Calculated properties

- orthorhombic ZrSnHf2Si4O16 [No. 71], -3.6% biaxial strain in the (001) plane: PET-MAD-S 1.6 (machine-learned potential) strain energy per atom 41.31 meV atom⁻¹, mean in-plane stress σ_∥ (positive = tensile) -19.15 GPa
- θ-CuGa2, +1% uniaxial strain along [110]: CHGNet 0.3.0 (machine-learned potential) strain energy per atom 0.154 meV atom⁻¹, uniaxial stress (+ tensile, − compressive) 0.293 GPa